First-principles data

| Crystal | Space group | Case | Theory | Remark | ω_max(Γ) [cm^-1] |
|---|---|---|---|---|---|
| monoclinic Ca2PbI6 | C2/m | - | vdW-DF2 | without LO-TO splitting | 188 |
| MgOBr | C2/m | - | rVV10 | without LO-TO splitting | 834 |
| trigonal TaVMoS6 | P3m1 | - | rVV10 | without LO-TO splitting | 427 |
| orthorhombic La2NiZn | Amm2 | +1.5% biaxial strain in the (001) plane | PET-OMat-S (machine-learned potential) | without LO-TO splitting | 161 |
| orthorhombic TaPdGeSi | Pmn21 | - | r2SCAN | without LO-TO splitting | 388 |
| monoclinic In2SnBi2 | C2/m | +0.5% biaxial strain in the (100) plane | PET-MAD-S 1.6 (machine-learned potential) | doubtful: it relaxed to a cell whose proportions differ from the given one's by over 8%; without LO-TO splitting | 140 |
| orthorhombic ordered TaGe0.5Si1.5 | Amm2 | - | PET-MAD-S 1.6 (machine-learned potential) | without LO-TO splitting | 304 |
| orthorhombic Cu2MgTiS2Se2 | Fmm2 | - | PBEsol | without LO-TO splitting | 407 |
| orthorhombic ScAgAlSn | Pmmm | - | r2SCAN | without LO-TO splitting | 266 |
| hexagonal titanium(II) selenide | P-6m2 | on the lattice of TiS | HSE06 | without LO-TO splitting | 369 |
| orthorhombic ordered In0.75Al0.25Sb0.25P0.75 | Pmm2 | - | HSE06 | without LO-TO splitting | 395 |
| trigonal ordered In0.75Al0.25P0.5Sb0.5 | P3m1 | - | r2SCAN | without LO-TO splitting | 413 |